Calculated properties

Formula & Space group & System & Method & Remark & Result & experiment \\
\hline
rhombohedral LaGaO3 & R-3c & - & r2SCAN & - & low-frequency dielectric constant 30.8 & LaGaO3 (orthorhombic perovskite, Pnma): static permittivity = 26 \\
NiGeSbO$_{6}$ & P$\bar{3}$1c, No. 163 & - & r2SCAN+U & - & √⟨u_c²⟩ of Ni at 298 K 0.075 Å; rms thermal displacement of Ni atoms normal to the c axis at 298 K 0.072 Å; √⟨u_c²⟩ of Ge at 298 K 0.071 Å; rms thermal displacement of Ge atoms normal to the c axis at 298 K 0.060 Å; √⟨u_c²⟩ of Sb at 298 K 0.070 Å; rms thermal displacement of Sb atoms normal to the c axis at 298 K 0.056 Å & - \\
Sc$_{3}$PbB & Pm$\bar{3}$m, No. 221 & - & HSE06 with spin–orbit coupling & - & equilibrium electron-hole pair density of the undoped crystal at 300 K 1.6e+20 per cm³; equilibrium electron-hole pair density of the undoped crystal at 600 K 2.7e+20 per cm³; equilibrium electron-hole pair density of the undoped crystal at 900 K 3.9e+20 per cm³ & - \\
YBi(AsO4)2 & I-4m2 & - & r2SCAN & - & ν of the strongest IR band 753 cm^-1; band strength A of the most intense IR absorption 3174 km/mol; total IR intensity 9808 km/mol; highest polar LO phonon frequency 915 cm^-1 & - \\
MgSeO3 & Pnma & at 600 K & r2SCAN & - & κ$_{lat}$ (a axis) 3.1 W m-1 K-1; LTC along the b-axis 3.3 W m-1 K-1; lattice thermal conductivity along the c axis 3.0 W m-1 K-1 & - \\
bismuth(III) selenide & C2/m, No. 12 & - & HSE06 with spin–orbit coupling & - & intrinsic thermopower at 300 K with a scattering rate proportional to the density of states -853 μV K⁻¹; intrinsic thermopower at 600 K with a scattering rate proportional to the density of states -470 μV K⁻¹; intrinsic thermopower at 900 K with a scattering rate proportional to the density of states -326 μV K⁻¹ & - \\
Ba$_{4}$SbAsO & I4mm, No. 107 & - & r2SCAN+rVV10 & - & enthalpy of formation -1.81 eV/atom & - \\
SrRh2Sn2 & P4/nmm & - & r2SCAN & - & EPC constant λ 0.40; share of the total EPC constant due to the three lowest-frequency phonon branches 39 %; T$_{c}$ 0.16 K; anisotropic T$_{c}$ 0.20 K; T$_{c}$^McMillan 0.19 K; Tc (Allen-Dynes) 0.19 K & - \\
ZnCr2TiO6 & R3 & - & r2SCAN+U and HSE06 & signs depend on the cell's orientation & piezoelectric charge constant (d$_{11}$) -1.6 pC/N; piezoelectric charge constant (d$_{14}$) 1.4 pC/N; piezoelectric charge constant (d$_{15}$) -9.9 pC/N; piezoelectric charge constant (d$_{22}$) -2.4 pC/N; piezoelectric charge constant (d$_{31}$) -2.1 pC/N; piezoelectric charge constant (d$_{33}$) 1.3 pC/N & - \\
manganese(II) fluorosulfate & P$\bar{3}$, No. 147 & - & r2SCAN+U+rVV10 and HSE06 & - & low-frequency dielectric constant 4.3 & - \\
Ag$_{3}$BiO$_{4}$ & P$\bar{4}$3n, No. 218 & - & r2SCAN & has imaginary modes; may be too low, without LO-TO splitting & maximum phonon frequency 417 cm^-1 & - \\
β-Ca$_{3}$Al$_{2}$N$_{4}$ & - & mobile electrons & HSE06 with spin–orbit coupling & - & S (600 K, doping 1e+18 cm⁻³) -612 μV K⁻¹; S (600 K, doping 1e+19 cm⁻³) -415 μV K⁻¹; S (600 K, doping 1e+20 cm⁻³) -222 μV K⁻¹; S (600 K, doping 1e+21 cm⁻³) -78 μV K⁻¹ & - \\
LaInO3 & P63cm & - & r2SCAN & - & longitudinal e$_{max}$ 0.28 C/m²; maximum longitudinal piezoelectric strain constant 2.7 pC/N; maximum shear piezoelectric charge constant 3.0 pC/N; magnitude of the hydrostatic piezoelectric coefficient d$_{h}$ 0.1 pC/N; max. longitudinal piezo voltage constant g 20.6 mV m/N; (k_t²)_max 0.3 % & - \\
Ba$_{3}$SiO & Pnma, No. 62 & T/K = 300 & r2SCAN+rVV10 & - & median mean free path of heat carriers 9.4 nm; median heat-carrier speed 1.7 km/s; median lifetime of the phonons responsible for heat conduction 6.3 ps & - \\
La$_{4}$N$_{2}$Te$_{2}$S & C2/m, No. 12 & - & r2SCAN with spin–orbit coupling & The undoped crystal's own electrons and holes change the coefficient by 10 μV/K or more up to 10¹⁹ per cm³ at 900 K, and the second set's often at heavier doping and lower temperature too. Those values hang on the gap, and on giving electrons and holes the same relaxation time. r2SCAN usually makes a gap too narrow. HSE06 gives these bands a gap of 1.10 eV & 600 K thermoelectric power (TEP) without doping 32 μV K⁻¹; 900 K thermoelectric power (TEP) without doping -2 μV K⁻¹ & - \\
Li$_{2}$PdO$_{2}$ & Immm, No. 71 & p-type carriers & r2SCAN with spin–orbit coupling & - & S (300 K, doping 1e+18 cm⁻³) 737 μV K⁻¹; S (300 K, doping 1e+19 cm⁻³) 539 μV K⁻¹; S (300 K, doping 1e+20 cm⁻³) 342 μV K⁻¹; S (300 K, doping 1e+21 cm⁻³) 158 μV K⁻¹ & - \\
potassium fluorotitanate & P$\bar{3}$m1, No. 164 & - & r2SCAN & - & wavenumber shift per unit pressure of the highest-lying mode 6.0 cm-1/GPa; Grüneisen constant of the highest-frequency vibration 0.34; minimum mode Grüneisen parameter for frequencies at or above 50 cm-1 -0.08; modulus of volume elasticity 34 GPa & - \\
sodium tetrachloropalladate & P4/ncc, No. 130 & - & r2SCAN & without LO-TO splitting & highest Γ-point phonon frequency 322 cm^-1 & - \\
Sr$_{5}$P$_{3}$F & P6$_{3}$/mcm, No. 193 & - & r2SCAN+rVV10 & - & minimum Sr–F interatomic distance 2.76 Å; minimum Sr–P interatomic distance 3.00 Å & - \\
SrMgVF$_{6}$ & P$\bar{3}$1c, No. 163 & - & r2SCAN+U & - & c$_{V}$(298 K) 0.688 J g⁻¹ K⁻¹ & - \\
Hg4ZnTe5 & R3m & - & r2SCAN+rVV10 & - & enthalpy of formation -0.22 eV/atom & - \\
Dy$_{3}$BeCrS$_{7}$ & P6$_{3}$, No. 173 & T/K = 600 & r2SCAN & - & lattice thermal conductivity 1.1 W m-1 K-1; k$_{L}$ (no isotope scattering) 1.2 W m-1 K-1; lattice thermal conductivity κ$_{L}$ for 100 nm grains 0.95 W m-1 K-1; thermal diffusivity due to phonons 0.57 mm²/s; isochoric heat capacity Cv 2.02 MJ/(m³ K); heat-capacity-weighted anharmonic phonon linewidth as a percentage of frequency 3.8 & - \\
SrP3 & C2/m & electrons & HSE06 with spin–orbit coupling & - & S (300 K, doping 1e+18 cm⁻³) -430 μV K⁻¹; S (300 K, doping 1e+19 cm⁻³) -241 μV K⁻¹; S (300 K, doping 1e+20 cm⁻³) -106 μV K⁻¹; S (300 K, doping 1e+21 cm⁻³) -24 μV K⁻¹ & - \\
AsPO$_{5}$ & P2$_{1}$2$_{1}$2$_{1}$, No. 19 & - & r2SCAN & signs depend on the cell's orientation & piezoelectric charge constant (d$_{14}$) 1.0 pC/N; piezoelectric charge constant (d$_{25}$) 0.4 pC/N; piezoelectric charge constant (d$_{36}$) 0.5 pC/N & - \\
Hf2Te & C2/m & - & r2SCAN & - & maximum phonon frequency 184 cm^-1; mean vibrational frequency 117 cm^-1; Θ$_{D}$ from the first moment of the phonon DOS 224 K; widest phononic band gap 0 cm^-1; zero-point energy correction 21.7 meV/atom; c$_{V}$(298 K) 0.150 J g⁻¹ K⁻¹ & - \\
Mg$_{3}$TeSe$_{2}$ & Cc, No. 9 & p-type carriers & HSE06 with spin–orbit coupling & - & S (300 K, doping 1e+18 cm⁻³) 575 μV K⁻¹; S (300 K, doping 1e+19 cm⁻³) 380 μV K⁻¹; S (300 K, doping 1e+20 cm⁻³) 204 μV K⁻¹; S (300 K, doping 1e+21 cm⁻³) 70 μV K⁻¹ & - \\
NiGaCr$_{4}$S$_{8}$ & F$\bar{4}$3m, No. 216 & T/K = 600 & r2SCAN & - & phonon frequency at which cumulative κ$_{lat}$ reaches 50% of the total 64 cm^-1; phonon frequency at which cumulative κ$_{lat}$ reaches 90% of the total 158 cm^-1 & - \\
WCo$_{3}$ & Pmmn, No. 59 & - & r2SCAN & - & root-mean-square displacement of W along one axis at 298 K 0.056 Å; root-mean-square displacement of Co along one axis at 298 K 0.061 Å & - \\
orthorhombic calcium stannate & - & - & r2SCAN & - & phonon-induced slope of E$_{g}$(T) at 300 K without thermal expansion -0.73 meV/K; band gap ZPR at fixed lattice parameters -472 meV; electron-phonon renormalization of the band gap at 300 K (fixed lattice) -590 meV & - \\
V$_{3}$GaN & Cmcm, No. 63 & - & r2SCAN & - & root-mean-square displacement of V along one axis at 298 K 0.068 Å; root-mean-square displacement of Ga along one axis at 298 K 0.071 Å; root-mean-square displacement of N along one axis at 298 K 0.066 Å & - \\
CrSnAsO$_{6}$ & P4$_{2}$nm, No. 102 & - & r2SCAN+U & - & Cr-projected mean phonon frequency 322 cm^-1; Sn-projected mean phonon frequency 219 cm^-1; As-projected mean phonon frequency 306 cm^-1; O-projected mean phonon frequency 501 cm^-1 & - \\
CeHf$_{3}$O$_{8}$ & P1, No. 1 & - & r2SCAN & - & Kurtz–Perry effective second-harmonic generation coefficient d$_{KP}$ 7.36 pm/V; maximum second-order NLO coefficient d for co-polarized fundamental and SH waves 13.0 pm/V; Miller coefficient 0.089 pm/V & - \\